Computed values

rhombohedral beta-CuCNS, Sb-for-S substitution, 1 in 8 by PET-MAD-S 1.6 (machine-learned potential) → ΔE_sub 1.7 eV
L12-ordered Au3Cu, Fe-for-Cu substitution, 1 in 8 by hybrid DFT (HSE06) → ΔE_sub 0.6 eV
tetragonal PtPd6Cu (space group P4/mmm), Ag-for-Cu substitution, 1 in 4 by DFT (r2SCAN) → ΔE_sub 0.2 eV
hexagonal CaLaPt4Sn2 (space group P-6m2), Sb-for-Sn substitution, 1 in 8 by hybrid DFT (HSE06) (remark: doubtful: it includes the strain energy of another functional's geometry) → ΔE_sub 0.0 eV
SbTeI (space group C2/m), Br substituting for Te, 1 in 12 by r2SCAN+D3(BJ) (remark: doubtful) → ΔE_sub 0.0 eV
Sn2InSbSe5 (space group P21), Tl substituting for Sn (2-fold site), 1 in 8 by hybrid DFT (HSE06) (remark: doubtful: it includes the strain energy of another functional's geometry) → ΔE_sub 0.2 eV
monoclinic Na2In2GeSe6 (space group Cc), Al-for-Ge substitution, 1 in 4 by DFT (r2SCAN) (remark: doubtful: it includes the strain energy of another functional's geometry) → ΔE_sub -0.6 eV
tetragonal In6GaBi (space group P4/mmm), Mg-for-In substitution (next to 4 Ga and 8 In), 1 in 24 by hybrid DFT (HSE06) (remark: doubtful: it includes the strain energy of another functional's geometry) → ΔE_sub -0.2 eV
monoclinic Y2C3N6 (space group C2/m), Sm-for-Y substitution, 1 in 6 by DFT (PBEsol) → ΔE_sub 1.1 eV
rhombohedral Mg2Zn2S3Se (space group R3m), Ga-for-Zn substitution (next to 4 S), 1 in 8 by hybrid DFT (HSE06) (remark: doubtful: it includes the strain energy of another functional's geometry) → ΔE_sub 1.8 eV
monoclinic NaY2AgSe4 (space group P2/m), Co-for-Ag substitution, 1 in 4 by DFT-LDA (remark: doubtful: it includes the strain energy of another functional's geometry) → ΔE_sub 1.3 eV
trigonal Ba3SrNb2O9 (space group P-3m1), Zr-for-Nb substitution, 1 in 4 by DFT (r2SCAN) → ΔE_sub 1.2 eV
triclinic Sn6Sb2TeSe3 (space group P-1), S-for-Se substitution (site 2 of 2), 1 in 9 by DFT (r2SCAN) (remark: doubtful: the cells may differ in a second way, such as a distortion that only some of them made, so their differences needn't come from the stated change) → ΔE_sub -0.1 eV
Nb3MnSe6 (space group P6322), S substituting for Se, 1 in 24 by PET-OMat-S (machine-learned potential) → ΔE_sub -0.4 eV
monoclinic SbAsTe3 (space group C2/m), S-for-Sb substitution, 1 in 6 by r2SCAN+D3(BJ) → ΔE_sub 1.5 eV
tetragonal Cs2Ca2PAs (space group P4mm), La-for-Ca substitution, 1 in 8 by DFT (PBEsol) → ΔE_sub 0.8 eV